Simulation summary

Task: estimate the r2SCAN-D4//PBE0-D3(BJ) result for the gas-phase reaction Mn(iPr-amd)2 → Mn(iPr-amd) + iPr-amd (iPr-amd: N,N'-diisopropylacetamidinato) (remark: not checked against measurements).
Answer: bond dissociation energy at 298 K (as an enthalpy) 372.6 kJ/mol

Task: estimate the transition-state theory on HSE06-D3(BJ)//r2SCAN+rVV10 result for MoCl5 adsorbed on a full inhibitor layer of butanethiol (bound by BuSH + OH* → C4H9S* + H2O; 5.6 per nm²) on Cu2O(100) with 5.6 bridging OH/nm² (model of native copper oxide) (1.43 nm² supercell) (remark: not checked against measurements; its electronic state is in doubt; the adsorbed precursor is ionized, so this holds only at about one per cell; with estimated vibrations).
Answer: molecular desorption activation energy from the local Arrhenius slope at 400 °C 0.54 eV, decadic logarithm of the molecular desorption rate constant in s⁻¹ at 250 °C 11.3, decadic logarithm of the molecular desorption rate constant in s⁻¹ at 400 °C 12.5 and decadic logarithm of the molecular desorption rate constant in s⁻¹ at 550 °C 13.2

Q: What does RPBE//rev-vdW-DF2 give for splitting of chemisorbed SiCl3I into adsorbed SiCl3 and an iodine adatom on Si-terminated NbSi2(10-12) (remark: not checked against measurements)?
A: The energy change of the surface reaction, each species adsorbed on its own is -0.96 eV.

Q: What does harmonic transition-state theory on rev-vdW-DF2 give for the reaction Ti(N(CH3)2)2* + H* → Ti(N(CH3)2)* + HN(CH3)2* on Al-terminated γ-TiAl(110) (remark: this method missed its lab check on barriers; the saddle is only one stage's, and another may be higher; DFT didn't follow the whole path)?
A: The log₁₀(k1/s⁻¹), forward step, per site with θ = 1 for each adsorbed reactant, T = 200 °C is -4.4, the log₁₀(k1/s⁻¹), forward step, per site with θ = 1 for each adsorbed reactant, T = 300 °C is -1.2, the log₁₀(k1/s⁻¹), forward step, per site with θ = 1 for each adsorbed reactant, T = 400 °C is 1.1 and the log10 of the reverse rate constant in s⁻¹ at 300 °C, per site at unit coverages is 9.8.

Task: estimate the GGA-PBEsol result for P21/c-Hf0.5Zr0.5O2 (epitaxially strained to the (111) plane of the polar phase at 0% biaxial strain, in its own lowest-energy orientation, single Hf16Zr16O64 SQS) (remark: not checked against measurements; the monoclinic phase is strongly distorted).
Answer: shortest cell edge in the pseudocubic setting 5.071 Å, median of the three pseudocubic lattice parameters 5.174 Å and longest pseudocubic lattice parameter 5.393 Å

Task: estimate the r2SCAN+rVV10//rev-vdW-DF2 result for the reaction Rh(C2H4)* → Rh* + C2H4* on Rh(211) (remark: the same calculation in rev-vdW-DF2 missed its lab check; the saddle is mainly another motion than the bond's breaking; the slab's lower magnetic state isn't used).
Answer: forward activation barrier from the adsorbed reactant 0.49 eV

Task: estimate the RPBE result for the Σ3 (111)[1-10] symmetric tilt grain boundary in L12 Al3Sc (remark: not checked against measurements; sensitive to the k-points).
Answer: excess energy of the grain boundary per unit area 0.059 J/m^2

Q: What does HSE give for Na at an interstitial site in zircon (ZrSiO4) (using elemental reference phases for the atomic chemical potentials) (remark: a lower state may be missing; not checked against measurements)?
A: The formation energy with the Fermi level at midgap is 1.10 eV, the equilibrium charge state for a mid-gap Fermi level is 1 e, the formation energy (charge +1, Fermi level at VBM) is -2.12 eV and the formation energy (charge 0, Fermi level at VBM) is 3.60 eV.